First-principles data

DFT-HSE06 run on Y-124 (Ba2YCu4O8), Co_Cu defect (site 1 of 2), 25% Co-doped (remark: doubtful: the cells may be in different spin or electronic states, so their differences needn't come from the stated change) finished: density of states within about 0.4 eV of the Fermi level = 0.066 states/eV per atom
DFT-HSE06 run on CoSn2 [I4/mcm], Ge_Co defect, 1 in every 8 substituted finished: density of states within about 0.4 eV of the Fermi level = 0.378 states/eV per atom
DFT-r2SCAN run on V3NbCo2 [P4/mmm] finished: density of states within about 0.4 eV of the Fermi level = 0.949 states/eV per atom, spin polarisation near the Fermi level = 32.33 %, largest spin moment on one atom = 1.551 μB
DFT-PBEsol run on Hf3Si2 [P4/mbm], Ni_Hf defect (4-fold site), 1 in every 18 substituted finished: density of states within about 0.4 eV of the Fermi level = 0.643 states/eV per atom
DFT (LDA) run on MgSc2InN [P4/mmm] finished: density of states within about 0.4 eV of the Fermi level = 0.290 states/eV per atom
r2SCAN+rVV10 run on LaFeIn5 [P4/mmm], Hg substituting for In (12-fold site), 1 in 20 (remark: not the ground state) finished: density of states within about 0.4 eV of the Fermi level = 0.519 states/eV per atom, spin polarisation near the Fermi level = -20.71 %, net spin moment of the cell = 8.281 μB, largest spin moment on one atom = 2.501 μB
optB88-vdW run on Zr4VCN4 [Cm], Hf_Zr defect (site 4 of 4), 1 in every 12 substituted finished: density of states within about 0.4 eV of the Fermi level = 0.401 states/eV per atom
DFT-PBEsol run on Ca3Ir2Si4 [C2/m], Ta substituting for Ca (8-fold site), 1 in 9 finished: density of states within about 0.4 eV of the Fermi level = 0.427 states/eV per atom
DFT-r2SCAN run on WC-type TaN, F_N defect, 1 in every 18 substituted finished: density of states within about 0.4 eV of the Fermi level = 0.140 states/eV per atom
r2SCAN+SOC run on C49 TiSi2 [Cmcm], Ga substituting for Si (12-fold site), 1 in 36 finished: density of states within about 0.4 eV of the Fermi level = 0.257 states/eV per atom
DFT-HSE06 run on Ba3Sr2Sb3 [P63/mcm] finished: density of states within about 0.4 eV of the Fermi level = 0.319 states/eV per atom
DFT-HSE06 run on Ti6Al7 [R-3m] finished: density of states within about 0.4 eV of the Fermi level = 0.375 states/eV per atom
DFT-r2SCAN run on Pt3NiAl5 [P3m1], Fe_Al defect (site 4 of 5), 1 in every 20 substituted finished: density of states within about 0.4 eV of the Fermi level = 0.522 states/eV per atom, spin polarisation near the Fermi level = 1.21 %, net spin moment of the cell = 3.196 μB, largest spin moment on one atom = 3.367 μB
DFT-r2SCAN run on La3Rh9P2 [P-3m1], S_P defect, 1 in every 4 substituted finished: density of states within about 0.4 eV of the Fermi level = 0.566 states/eV per atom
r2SCAN+D3(BJ)-ATM run on SrMg4La [F-43m], neutral O_i defect, 24-atom supercell finished: density of states within about 0.4 eV of the Fermi level = 0.706 states/eV per atom
DFT (LDA) run on Sr2Ir3Rh [R-3m], neutral V_Ir defect, 24-atom supercell finished: density of states within about 0.4 eV of the Fermi level = 1.071 states/eV per atom
DFT-HSE06 run on Pb2CdS2Se [I4/mmm] finished: density of states within about 0.4 eV of the Fermi level = 0.018 states/eV per atom
LDA+SOC run on ZrTiMn4 [P-3m1] finished: density of states within about 0.4 eV of the Fermi level = 1.371 states/eV per atom
DFT-PBEsol run on PdCuSn4 [Fmmm] finished: density of states within about 0.4 eV of the Fermi level = 0.419 states/eV per atom
v2-sregTM run on Pt5AlSn [P4/mmm], neutral Sn_Pt defect (12-fold site), 28-atom supercell finished: density of states within about 0.4 eV of the Fermi level = 0.263 states/eV per atom
optPBE-vdW run on Sr4In2Au6SnGe7 [I-42m] finished: density of states within about 0.4 eV of the Fermi level = 0.327 states/eV per atom, energy of mixing from Sr2InAu3Sn4 and Sr2InAu3Ge4 in the P-4m2 structure = -0.546 meV/atom
DFT-HSE06 run on MgPd7Sb2As2 [C2/m] finished: density of states within about 0.4 eV of the Fermi level = 0.351 states/eV per atom
DFT-r2SCAN run on A15 Nb3Sn, Ti_Sn defect, 1 in every 8 substituted finished: density of states within about 0.4 eV of the Fermi level = 1.034 states/eV per atom
r2SCAN+rVV10 run on FeIr2Pt [I-4m2] finished: density of states within about 0.4 eV of the Fermi level = 0.768 states/eV per atom, spin polarisation near the Fermi level = -7.04 %, largest spin moment on one atom = 3.352 μB